Crystal; System; Functional; Remark; Result
bare RuAl(110); Cl atom (bonded to W) of intact adsorbed WOCl4, coverage 1.00 per nm²; r2SCAN+rVV10; at best metastable, as a reacted form is lower; "bonded Cl–W distance 2.33 Å; vertical position with respect to the top non-H surface atom prior to adsorption 4.5 Å"
adsorbate-free Ru (0001) facet; "Cl atom (in Cl3W; bonded to W, and to Ru of the surface; one of 2 alike) of reacted WCl5 (split into Cl3W (on Ru) and 2 × Cl (on Ru)), coverage 0.99 × 10¹⁴ cm⁻²"; r2SCAN+rVV10; other products may be lower; "bonded Cl–W distance 2.43 Å; Cl–Ru bond length to the surface 2.44 Å; vertical position with respect to the top non-H surface atom prior to adsorption 2.4 Å"